| formula | system | theory | remark | maximum zone-center phonon frequency (no LO-TO splitting) [cm-1] |
|---|---|---|---|---|
| ZrS2 | sheet | PBEsol | without LO-TO splitting | 342 |